First-principles data

We ran r2SCAN on Pd₃AuS₄ (Pmmm) and found that its theoretical density is 6.83 g/cm^3, its signed distance to the hull of all other phases (positive above) is 28 meV per atom, its atomization energy per atom is 3.80 eV per atom and its density of states at the Fermi level is 0.28 per eV per atom. We ran r2SCAN+U on KNaMnAs₂O₆ (P2₁) and found that its theoretical density is 3.23 g/cm^3. We ran r2SCAN on YScMg₆ (Fm-3m) and found that its theoretical density is 2.40 g/cm^3, its atomization energy per atom is 2.34 eV per atom and its density of states at the Fermi level is 0.862 per eV per atom. When SrCu₂GeSe₄ (Ama2) is calculated with r2SCAN+rVV10, the theoretical density is 5.34 g/cm^3, the signed distance to the hull of all other phases (positive above) is 13 meV per atom and the atomization energy per atom is 3.94 eV per atom. Experiment gives SrCu2GeSe4 (Ama2) a density of 5.279 g/cm³ (orthorhombic, single crystal, from X-ray cell). We ran r2SCAN+rVV10 on Pt₄Te₇ (P3m1) and found that its theoretical density is 9.37 g/cm^3, its atomization energy per atom is 4.12 eV per atom and its density of states at the Fermi level is 0.397 per eV per atom. We ran r2SCAN on Bi₂Se₂S (R-3m) and found that its theoretical density is 6.91 g/cm^3, its signed distance to the hull of all other phases (positive above) is -3 meV per atom and its atomization energy per atom is 2.95 eV per atom. When L12 YPt₃ is calculated with r2SCAN, the theoretical density is 16.28 g/cm^3, the signed distance to the hull of all other phases (positive above) is -59 meV per atom, the atomization energy per atom is 6.33 eV per atom and the density of states at the Fermi level is 0.72 per eV per atom. We ran r2SCANh on La₈Ga₁₆O₃₅Se (C2/m) and found that its theoretical density is 5.96 g/cm^3. We ran r2SCAN on Na₈Bi₃Nb₄SbO₂₄ (R3) and found that its theoretical density is 5.21 g/cm^3, its signed distance to the hull of all other phases (positive above) is 46 meV per atom and its atomization energy per atom is 4.82 eV per atom. When ThOTe (thorium oxytelluride) (P4/nmm) is calculated with r2SCAN+rVV10, the theoretical density is 9.58 g/cm^3 and the atomization energy per atom is 6.84 eV per atom. As measured, it has a density of 9.72 g/cm³ (PbFCl type, X-ray density, X-ray diffraction). We ran r2SCAN+rVV10 on YZrGe₂ (Cmcm) and found that its theoretical density is 6.57 g/cm^3, its signed distance to the hull of all other phases (positive above) is 73 meV per atom, its atomization energy per atom is 5.50 eV per atom and its density of states at the Fermi level is 0.48 per eV per atom. We ran r2SCAN on PrCuS₂ (P2₁/c) and found that its theoretical density is 5.49 g/cm^3 and its signed distance to the hull of all other phases (positive above) is -32 meV per atom. When Ir₂Sn₃Ge (R-3m) is calculated with r2SCAN, the theoretical density is 11.00 g/cm^3, the signed distance to the hull of all other phases (positive above) is 38 meV per atom, the atomization energy per atom is 4.90 eV per atom and the density of states at the Fermi level is 0.46 per eV per atom. We ran r2SCAN on Mn₃PdGe₄ (R3) and found that its theoretical density is 7.87 g/cm^3, its atomization energy per atom is 3.78 eV per atom and its density of states at the Fermi level is 0.481 per eV per atom. When Ta₃Se (P4/ncc) is calculated with r2SCAN+rVV10, the theoretical density is 13.41 g/cm^3, the signed distance to the hull of all other phases (positive above) is 10 meV per atom, the atomization energy per atom is 7.33 eV per atom and the density of states at the Fermi level is 0.62 per eV per atom. We ran r2SCAN+rVV10 on CdAl₂GeAs₄ (I-4) and found that its theoretical density is 4.71 g/cm^3 and its atomization energy per atom is 3.48 eV per atom. We ran r2SCAN on Na₂CdSiSe₄ (P-42₁m) and found that its theoretical density is 3.68 g/cm^3, its signed distance to the hull of all other phases (positive above) is 47 meV per atom and its atomization energy per atom is 3.16 eV per atom. When Ba₃Bi₃O₈ (P-1) is calculated with r2SCAN+U, the theoretical density is 7.82 g/cm^3 and the signed distance to the hull of all other phases (positive above) is 33 meV per atom. We ran r2SCAN+rVV10 on CuNiTe₄ (P-3m1) (ISPIN = 1) and found that its theoretical density is 7.70 g/cm^3, its atomization energy per atom is 3.28 eV per atom and its density of states at the Fermi level is 0.644 per eV per atom. We ran r2SCAN+rVV10 on PtSn2Se2 (P21/c) (no spin) and found that its theoretical density is 8.10 g/cm^3 and its atomization energy per atom is 4.22 eV per atom. When Na₂Hf₆N₇ (R-3m) is calculated with r2SCAN+rVV10, the theoretical density is 10.23 g/cm^3, the signed distance to the hull of all other phases (positive above) is 126 meV per atom, the atomization energy per atom is 6.70 eV per atom and the density of states at the Fermi level is 0.17 per eV per atom. We ran r2SCAN on RbLaO₂ (R-3m) and found that its theoretical density is 5.38 g/cm^3, its signed distance to the hull of all other phases (positive above) is -102 meV per atom and its atomization energy per atom is 5.42 eV per atom. When Pt7Sn3 (C2/m) is calculated with r2SCAN, the theoretical density is 16.88 g/cm^3, the signed distance to the hull of all other phases (positive above) is 78 meV per atom, the atomization energy per atom is 5.31 eV per atom and the density of states at the Fermi level is 0.24 per eV per atom. When TaNi₄Pb (F-43m) is calculated with r2SCAN, the theoretical density is 12.95 g/cm^3, the signed distance to the hull of all other phases (positive above) is 265 meV per atom, the atomization energy per atom is 4.86 eV per atom and the density of states at the Fermi level is 0.19 per eV per atom. When rock-salt TiC (Fm-3m) is calculated with r2SCAN, the theoretical density is 4.91 g/cm^3, the atomization energy per atom is 7.12 eV per atom and the density of states at the Fermi level is 0.123 per eV per atom. Experimentally, TiC (Fm-3m) has a density of 4.93 g/cm³ (fcc) and a cohesive energy of 7.3 eV per atom (rock salt). We ran r2SCAN on ThNi₂Si₂C (I4/mmm) and found that its theoretical density is 7.99 g/cm^3, its atomization energy per atom is 5.99 eV per atom and its density of states at the Fermi level is 0.44 per eV per atom. We ran r2SCAN on Ti2(CN2)N2 (Immm) and found that its theoretical density is 3.14 g/cm^3, its signed distance to the hull of all other phases (positive above) is 65 meV per atom and its atomization energy per atom is 6.23 eV per atom. We ran r2SCAN+rVV10 on Ga7As3O18 (P21/c) and found that its theoretical density is 6.25 g/cm^3, its signed distance to the hull of all other phases (positive above) is 19 meV per atom and its atomization energy per atom is 4.76 eV per atom. We ran r2SCAN+U on TlPbY₁₅Ni₁₅O₅₆ (C2/m) and found that its theoretical density is 6.09 g/cm^3. When CsCuNpS₃ (Cmcm) is calculated with r2SCAN, the theoretical density is 5.52 g/cm^3, the signed distance to the hull of all other phases (positive above) is -123 meV per atom and the atomization energy per atom is 4.53 eV per atom. We ran r2SCAN on CsBaF₃ (Pnma) and found that its theoretical density is 4.41 g/cm^3, its signed distance to the hull of all other phases (positive above) is 56 meV per atom and its atomization energy per atom is 4.67 eV per atom. We ran r2SCAN+rVV10 on In2Se3 (C2/m) (no spin) and found that its theoretical density is 5.72 g/cm^3, its atomization energy per atom is 3.31 eV per atom and its density of states at the Fermi level is 0.171 per eV per atom. In the lab, In2Se3 (phase not stated) shows a density of 5.67 g/cm³ (300 K) and a cohesive energy of 3.05 eV per atom (heats of formation).